Calculations on MnNbS4 (C2/m) with r2SCAN+rVV10 yield a volume-normalized absorption cross section of a small nanosphere in water (400–700 nm) of 16 μm²/μm³ and a volume-normalized absorption cross section of a small nanosphere in water (700–1350 nm) of 6.4 μm²/μm³.
With DFT-r2SCAN, we obtain for Zr2Co2Pt (P4/mbm) a volume-normalized absorption cross section of a small nanosphere in water (400–700 nm) of 12 μm²/μm³ and a volume-normalized absorption cross section of a small nanosphere in water (700–1350 nm) of 4.5 μm²/μm³.
With r2SCAN+rVV10, we obtain for In2Nb3Se4S2 (P-6m2) a volume-normalized absorption cross section of a small nanosphere in water (400–700 nm) of 9.0 μm²/μm³ and a volume-normalized absorption cross section of a small nanosphere in water (700–1350 nm) of 5.2 μm²/μm³.
Calculations on Ni3Cu3Zn2B (P-62m) with DFT-r2SCAN yield a volume-normalized absorption cross section of a small nanosphere in water (400–700 nm) of 16 μm²/μm³ and a volume-normalized absorption cross section of a small nanosphere in water (700–1350 nm) of 6.8 μm²/μm³.
With DFT-r2SCAN, we obtain for HfAuZn2 (F-43m) a volume-normalized absorption cross section of a small nanosphere in water (400–700 nm) of 15 μm²/μm³ and a volume-normalized absorption cross section of a small nanosphere in water (700–1350 nm) of 5.0 μm²/μm³.
Calculations on Sr2Mg6Au3 (P-62m) with DFT-r2SCAN yield a volume-normalized absorption cross section of a small nanosphere in water (400–700 nm) of 28 μm²/μm³ and a volume-normalized absorption cross section of a small nanosphere in water (700–1350 nm) of 2.7 μm²/μm³.
With DFT-r2SCAN, we obtain for SrAu2In4 (Cmmm) a volume-normalized absorption cross section of a small nanosphere in water (400–700 nm) of 9.7 μm²/μm³ and a volume-normalized absorption cross section of a small nanosphere in water (700–1350 nm) of 2.4 μm²/μm³.
Calculations on Ni2RhZn6 (P-3m1) with DFT-r2SCAN yield a volume-normalized absorption cross section of a small nanosphere in water (400–700 nm) of 20 μm²/μm³ and a volume-normalized absorption cross section of a small nanosphere in water (700–1350 nm) of 5.5 μm²/μm³.